DFT results

| Crystal | Space group | Functional | Density of states within about 0.4 eV of the Fermi level [states/eV per atom] |
|---|---|---|---|
| Ga4AlP2N2Sb | Imm2 | DFT (LDA) | 0.089 |
| CuNi5B6 | Cm | r2SCAN+rVV10 | 0.241 |
| Pd3Ge | I4/mcm | MS1 | 0.340 |
| SnGe5SiC | Pm | optB88-vdW | 0.098 |